Computed values

r2SCAN meta-GGA predicts that Pd2InGa (P4/mmm) has an enthalpy of formation of -0.57 eV atom⁻¹.
DFT-LDA predicts that Si5Ge3 (P1, no. 1) (remark: doubtful: it includes the strain energy of another functional's geometry) has an enthalpy of formation of 0.14 eV atom⁻¹.
r2SCAN+rVV10 gives AgAu3Sn (Cm) (remark: doubtful: it includes the strain energy of another functional's geometry) an enthalpy of formation of -0.05 eV atom⁻¹.
r2SCAN meta-GGA predicts that ZnFe2CrN (P4/mmm, no. 123) has an enthalpy of formation of -0.06 eV atom⁻¹.